DFT results

monoclinic TiCrCuO4 (Cm, no. 8) was studied in r2SCAN+U, where its ΔE_f equals -2.35 eV per atom.